Computed values

At the DFT-r2SCAN level, cubic Laves phase ScNi2 shows a magnetization M of 0.00 Bohr magnetons per atom.

At the DFT-r2SCAN level, ScMo2O6 (P2_1/c) shows a magnetization M of 0.06 Bohr magnetons per atom.

At the r2SCANh level, Zr3Pd4Sb4 (I-42m) shows a formation energy per atom of -0.91 eV per atom.

According to r2SCAN+rVV10, the (10-10) surface of Cd5Te4Se (P3m1) has a surface energy per unit area of 0.33 J/m2.

According to DFT-r2SCAN, LaIr2Si2 (P4/nmm) has a magnetization M of 0.00 Bohr magnetons per atom.

According to DFT-r2SCAN, YMoO3 (Pnma) has a maximum local magnetic moment of 1.50 Bohr magnetons, a saturation magnetic polarisation J_s of 0.00 T and a FM stabilisation energy against the most favourable competing order of -156 meV per magnetic atom.

At the r2SCAN+DMFT on the frontier bands at 600 K level, Ca2ScRuO6 (P2_1/c) (bands: r2scan, kelvin: 600) shows an instantaneous local magnetic moment along one axis from DMFT on the frontier bands of 2.99 Bohr magnetons.

According to DFT-r2SCAN, VNi9Sn2 (P4/mmm) has a bulk modulus of 201 GPa.

According to r2SCAN+rVV10, the (11-1) surface of Bi5In2O12 (C2/m) has a WF of 5.07 eV.

According to PBEsol+DMFT at 600 K with a fixed double counting, paramagnetic, Ti2Ni3Si (P6_3/mmc) (double counting: fixed, bands: pbesol, kelvin: 600) has a paramagnetic DMFT band gap of 0.0 eV, a DFT+DMFT mass enhancement factor of 1.32, a linear specific-heat coefficient γ (DMFT, per f.u.) of 23.8 mJ/(mol K²), a long-time local moment from DMFT of 0.31 Bohr magnetons and an instantaneous on-site magnetic moment m_inst (DMFT) of 1.65 Bohr magnetons.

At the DFT-r2SCAN level, the (001) surface of YCoNi (Imma) shows a surface energy per unit area of 1.62 J/m2.

At the DFT-HSE06 level, HgZnS2 (R3m) shows a calculated direct gap E_g^dir of 1.39 eV, a calculated density of 6.00 g/cm³ and an energy above the lowest-energy combination of other phases of 33 meV/atom.